ordered PbS0.5Se0.5 in R-3m | PET-MAD-S 1.6 (machine-learned potential) | energy relative to the Pmm2 order: -6.667 meV/atom
In3AlP2As2 in Pmm2, Pm order | PET-OMat-S (machine-learned potential) | energy relative to the Pmm2 order: -2.963 meV/atom
Pb2HfSnO6 in Amm2 | r2SCAN meta-GGA (remark: doubtful: it includes the strain energy of another functional's geometry) | energy relative to the Pmm2 order: -6.912 meV/atom
ordered W0.25Mo0.75S2 in P63/mmc | TPSS (remark: doubtful: it includes the strain energy of another functional's geometry) | energy relative to the Pmm2 order: -0.664 meV/atom
Pb2ZrTiO6 in Amm2 | revTPSS (remark: doubtful: it includes the strain energy of another functional's geometry) | energy relative to the Pmm2 order: 5.295 meV/atom
PtNiCo2Ge2Si2 in I4mm | GGA-PBEsol | energy relative to the Pmm2 order: 4.947 meV/atom
ordered W0.75Mo0.25Se2 in P63/mmc | optB88-vdW (remark: doubtful: it includes the strain energy of another functional's geometry) | energy relative to the Pmm2 order: -0.496 meV/atom
scandium aluminum indium nitride (Sc2AlInN4) in Pmmm | PET-OMat-S (machine-learned potential) | energy relative to the Pmm2 order: -7.551 meV/atom
barium strontium zirconium oxide (BaSrZr2O6) in Fmm2 | PET-MAD-S 1.6+D3(BJ) (machine-learned potential) (remark: doubtful: the cells may differ in a second way, such as a distortion that only some of them made, so their differences needn't come from the stated change) | energy relative to the Pmm2 order: -13.95 meV/atom
In3P2As in Imm2 | rSCAN (remark: doubtful: it includes the strain energy of another functional's geometry) | energy relative to the Pmm2 order: -1.257 meV/atom
ordered WS1.5Se0.5 in Pmc21 | PBE+D3(BJ) | energy relative to the Pmm2 order: -2.013 meV/atom
GaAlPBi in Pm | PET-OMat-S (machine-learned potential) | energy relative to the Pmm2 order: 20.31 meV/atom
NbLiSO in Imm2 | r²SCAN+rVV10 (remark: doubtful: it includes the strain energy of another functional's geometry) | energy relative to the Pmm2 order: -97.84 meV/atom
ZrPb2GeO6 in Amm2, Amm2-ordered, unlike-pair fraction 50% | GGA-PBEsol (remark: doubtful: it includes the strain energy of another functional's geometry) | energy relative to the Pmm2 order: 12.37 meV/atom
Al4PAs2Sb in Pm | PET-MAD-S 1.6+D3(BJ) (machine-learned potential) | energy relative to the Pmm2 order: 5.305 meV/atom
Nb2CN in Pmmm, chemically ordered, Pmmm | GGA-PBEsol | energy relative to the Pmm2 order: 15.76 meV/atom
lead zirconium tin oxide (Pb2ZrSnO6) in Amm2 | MS2 (remark: doubtful: it includes the strain energy of another functional's geometry) | energy relative to the Pmm2 order: -8.262 meV/atom
ordered W0.5Mo1.5N in Imm2 | PET-OMAD-S (machine-learned potential) | energy relative to the Pmm2 order: -8.266 meV/atom
InGaPSb in Pm | PBEsol+D3 | energy relative to the Pmm2 order: 8.879 meV/atom
ordered Ga0.75Al0.25As in Amm2 | GFN1-xTB (tight binding) | energy relative to the Pmm2 order: 0.295 meV/atom
CdHgSeTe in Pm | PET-OMat-S (machine-learned potential) | energy relative to the Pmm2 order: -1.379 meV/atom
ordered Ta0.5Nb0.5P in Fmm2 | rev-vdW-DF2 (remark: doubtful: it includes the strain energy of another functional's geometry) | energy relative to the Pmm2 order: 0.129 meV/atom
scandium barium tantalum oxide (ScBa2TaO6) in P4/mmm, P4/mmm-ordered, unlike-pair fraction 33% | PW91 | energy relative to the Pmm2 order: 0.630 meV/atom